{"compound": "W4V5Ta", "space_group": "P4/mmm", "method": "r²SCAN", "ρλ figure of merit along the worst transport axis [×10⁻¹⁶ Ω m²]": 10.5}
{"compound": "Zn5Ag4", "space_group": "I4/mmm", "method": "r²SCAN", "ρλ figure of merit along the worst transport axis [×10⁻¹⁶ Ω m²]": 8.83}
{"compound": "Cr11NiS16", "space_group": "C2/m", "method": "r²SCAN", "ρλ figure of merit along the worst transport axis [×10⁻¹⁶ Ω m²]": 241, "current spin polarization [%]": 100}
{"compound": "Ga2AuNiSr", "space_group": "P4/nmm", "method": "r²SCAN", "ρλ figure of merit along the worst transport axis [×10⁻¹⁶ Ω m²]": 33.0}
{"compound": "Ag2Mg9Y3", "space_group": "Immm", "method": "r²SCAN", "ρλ figure of merit along the worst transport axis [×10⁻¹⁶ Ω m²]": 20.7}
{"compound": "Pt5CaAs", "space_group": "P4/mmm", "method": "r²SCAN", "ρλ figure of merit along the worst transport axis [×10⁻¹⁶ Ω m²]": 22.6}
{"compound": "W3Nb", "space_group": "P4/mmm", "method": "r²SCAN", "ρλ figure of merit along the worst transport axis [×10⁻¹⁶ Ω m²]": 11.0}
{"compound": "PdIrTi6", "space_group": "I4/mmm", "method": "r²SCAN", "ρλ figure of merit along the worst transport axis [×10⁻¹⁶ Ω m²]": 20.8}
{"compound": "BiMgSc2", "space_group": "P4/mmm", "method": "r²SCAN", "ρλ figure of merit along the worst transport axis [×10⁻¹⁶ Ω m²]": 219}
{"compound": "AgRhSrGe", "space_group": "P4/nmm", "method": "r²SCAN", "ρλ figure of merit along the worst transport axis [×10⁻¹⁶ Ω m²]": 26.1}
{"compound": "Eu2Si", "space_group": "Pnma", "method": "r²SCAN", "ρλ figure of merit along the worst transport axis [×10⁻¹⁶ Ω m²]": 191, "current spin polarization [%]": 100}
{"compound": "FeBiLaCaO6", "space_group": "Pc", "method": "r2SCAN+U", "ρλ figure of merit along the worst transport axis [×10⁻¹⁶ Ω m²]": 204, "current spin polarization [%]": -18}